DFT results

According to vdW-DF-cx, V_W[0] (site 1 of 3) in W3NbS3Se5 (Cm, #8) (24 atoms/cell) (remark: doubtful: the cell, or its vacuum, may be too small for this result) has a density of states within about 0.4 eV of the Fermi energy of 0.431 states/eV per atom.

At the r2SCAN meta-GGA level, ordered Mg0.5Cd0.5Te0.25S0.75 (Cm, #8) shows a V/N of 26 Å³/atom.

At the r²SCAN+rVV10 level, Ta_Ti in TiNi3Ge2 (titanium nickel germanide) (P63/mmc, #194) (sublattice concentration 1/6) shows a density of states within about 0.4 eV of the Fermi energy of 0.659 states/eV per atom.

At the DFT (PBEsol) level, a thin film exposing the (100) face of Sr2IrO3 (strontium iridium oxide) (thickness ≈ 7 Å, indices referred to the ordered cell) shows a theoretical Eg of 0.0 eV.

According to HSE06 hybrid DFT, a (11-20) slab of ScMoO2 (scandium molybdenum oxide) (R-3m, #166) (6.0 Å thick film) has a conduction band minimum below the vacuum level of 1.5 eV.

At the DFT-LDA level, the (100) surface of Co2Cu5 (C2/m) (8.2 Å film) shows a density of states within about 0.2 eV of the Fermi energy of 0.771 states/eV per atom, an electron spin polarization in an energy window around EF of -57.74 % and a largest local magnetic moment (spin contribution) of 1.550 μ_B.

According to r2SCAN meta-GGA, V_Rb[0] in RbGeF2Cl (P21/m, #11) (40 atoms/cell) has a theoretical widest gap in the density of states around EF of 3.884 eV and a theoretical HOMO-LUMO gap of 0.000 eV.

At the r²SCAN+D3(BJ)-ATM+SOC level, ZrSe5 (zirconium selenide) (Cmcm, #63) shows a V/N of 26 Å³/atom.

At the rMS-RPBEl level, a (100) slab of RuB (ruthenium monoboride) (I41md, #109) (8.5 Å thick film) (remark: doubtful: it includes the strain energy of another functional's geometry) shows a surface energy σ of 3.2 J m-2.

According to r2SCAN meta-GGA, Ag13Sc13S2O24 (P-1, #2) (near configuration) has a pair interaction energy E_int (negative values indicate attraction) of -0.203 eV.

According to r2SCAN meta-GGA, the (100) surface of Mg6AuZn (I4/mmm) (9.1 Å film) has a density of states within about 0.2 eV of the Fermi energy of 0.322 states/eV per atom.

According to HSE06 hybrid DFT, a (100) slab of Sc-Ni-Sn compound ScNiSn (Pnma, #62) (13.2 Å thick film) has a theoretical Eg of 0.0 eV.

According to r²SCAN+SOC, HfZr11Al12 (Imm2) has a density of states within about 0.4 eV of the Fermi energy of 0.702 states/eV per atom.

At the r2SCAN meta-GGA level, Pb4CaTeSe4 (I4/m, #87) shows a formation energy of -0.9 eV per atom.

At the BLYP level, Al_Y[0] in La-Y-Zn-Al compound LaYZnAl (F-43m, #216) (32 atoms/cell) shows a density of states within about 0.4 eV of the Fermi energy of 0.787 states/eV per atom.

According to r2SCAN meta-GGA, Sc3RuGa3Ge2 (scandium ruthenium gallium germanide) (P31m, #157) has a density of states within about 0.4 eV of the Fermi energy of 0.263 states/eV per atom.

At the TM level, a sheet of CoI3 (R-3) (2 layers) (remark: doubtful) shows an average electron effective mass of 7.09 m0.

According to DFT (PBEsol), PuCo2 (Fd-3m) (remark: doubtful) has a density of states within about 0.4 eV of the Fermi energy of 2.260 states/eV per atom, an electron spin polarization in an energy window around EF of 72.56 % and a largest local magnetic moment (spin contribution) of 4.482 μ_B.

At the vdW-DF2 level, the (10-10) surface of KCoCl3 (P63/mmc) (11.8 Å film) (remark: doubtful: it includes the strain energy of another functional's geometry) shows a surface energy σ of 0.2 J m-2.

At the HISS level, Cd_In in Zr-Rh-Ni-In compound ZrRhNiIn (F-43m, #216) (sublattice concentration 1/8) shows a density of states within about 0.4 eV of the Fermi energy of 0.553 states/eV per atom.

In the lab, Mg2Ga (P-62c) shows a formation enthalpy of -27.2 kJ/mol (derived from measured fusion and liquid mixing enthalpies, fusion and mixing calorimetry). According to HSE06 hybrid DFT, the Mg-Ga compound Mg2Ga (P63/mmc, #194) (remark: doubtful: it includes the strain energy of another functional's geometry) has a formation energy of 0.0 eV per atom.

At the r2SCAN meta-GGA level, Ge substituting for Sb in Cs2K2ZnSb2 (R-3m) (1 in 8) shows a total spin moment per cell of 1 μ_B and a largest local magnetic moment (spin contribution) of 0.222 μ_B.

According to r²SCAN+D3(BJ), a nanosheet of Re2Mo3S7Te3 (Cm, #8) (number of layers: 1) has a cleaving energy of 0.5 J m-2.

According to DFT-LDA, a nanosheet of ordered Hf0.5Zr0.5SSe has an ionization potential of 6.1 eV.

At the HSE06 hybrid DFT level, Al_i[0] in LaAlTa2O8 (lanthanum aluminum tantalum oxide) (Cm, #8) (24-atom cell, chemical potentials of the pure elements) (remark: doubtful: it includes the strain energy of another functional's geometry) shows an E_f of 1.8 eV.

At the PET-OMAD-S (machine-learned potential) level, V_Ir[0] in Zr-Ir compound Zr2Ir (I4/mcm, #140) (supercell size: 24 atoms, chemical potential limit: Zr-rich) shows an E_f of 1.0 eV.

At the DFT-LDA level, the (100) surface of Ti6C2N (P42/mnm) (5.0 Å film) shows a density of states within about 0.2 eV of the Fermi energy of 1.271 states/eV per atom.

According to r2SCAN meta-GGA, TiRbKBrCl5 (Imm2, #44) (remark: doubtful) has an average electron effective mass of 2.46 m0.

At the HSE06 hybrid DFT level, P_Se (site 1 of 2) in Zr6C2NSe3 (C2/m, #12) (sublattice concentration 1/9) shows a ΔE_sub of 0.2 eV.

At the r2SCAN meta-GGA level, CsRhSeS (R3m) (remark: doubtful) shows an average electron effective mass of 0.38 m0.

At the sX-LDA level, BaAg2Te2 (Pnma) shows a theoretical widest gap in the density of states around EF of 1.298 eV and a theoretical HOMO-LUMO gap of 1.298 eV.

According to PET-OMat-S (machine-learned potential), SrLi2AsH (Cmcm, #63) has a formation energy of -0.8 eV per atom.